DFT results

At the r²SCAN level, SrRhAl4Si2 (P4/mmm, No. 123) shows a CIE L* of 77, a CIE 1976 a* coordinate of -2, a b* (CIELAB color) of 2 and a C* (CIELAB color) of 2.

According to r²SCAN, Ca4AuIn (C2/c) has an electron occupation of the 5d subshell per gold atom of 9.8, a centroid of the occupied Au 5d PDOS (E_F = 0) of -4.87 eV, an electron occupation of the 5s subshell per indium atom of 1.7, a centroid of the occupied In 5s PDOS (E_F = 0) of -5.26 eV, an electron occupation of the 5p subshell per indium atom of 3.7 and a centroid of the occupied In 5p PDOS (E_F = 0) of -1.14 eV.

At the r²SCAN level, TiV2PdN (P4/mmm, No. 123) (remark: metallic, and in good metals electrons carry most of the heat) shows a B/G of 1.77, a longitudinal elastic wave velocity (v_l) of 7.06 km s⁻¹, a transverse wave speed c_T of 4.01 km s⁻¹, an average sound velocity of 4.45 km s⁻¹, a θ_D of 567 K and a minimum lattice thermal conductivity of 1.5 W/mK.

At the r²SCAN level, La2Ni3CuP4 (P-4m2, No. 115) shows an average QTAIM charge of La of 1.58 e, an average QTAIM charge of Ni of -0.04 e, an average QTAIM charge of Cu of 0.15 e and an average QTAIM charge of P of -0.79 e.

According to r²SCAN, Y2AlSi2 (P4/mbm) has a ρλ along the worst axis of 27.5 ×10⁻¹⁶ Ω m².

According to r2SCAN+rVV10, Sr2PdAu3Bi4 (P-4m2, No. 115) has a reflectivity at 450 nm of 48 %, a reflectivity at 550 nm of 49 %, a reflectivity at 633 nm of 50 % and a reflectivity at 650 nm of 51 %.

According to r²SCAN, VPN3 (Amm2, No. 38) has an electronic DOS at the Fermi energy of 0.14 per eV per atom.

According to r²SCAN, La5Sn2Ge2 (Cmce) has a volume per atom of 31 Å³ per atom.